First-principles data

compound & system & theory & remark & Nb 3d5/2 core ionization energy (relative to the vacuum level of the surface with no adsorbate, calibrated using one experimental peak) [eV] \\
\hline
α-cristobalite SiO2(101) with 2.4 OSiMe3 and 2.4 OH per nm² & Nb atom (bonded to 5 Cl, and to O of the surface) of intact adsorbed NbCl5, coverage 0.61 per nm² & PBEsol ΔSCF on r2SCAN+rVV10 geometries & its lab check passed, but had no case like this; one of several forms of this termination; its calibration, in a metal, may not carry over; less sure, as electrons probably drifted into a level that the hole pulls down; less sure for a transition metal in a compound & 212.34 \\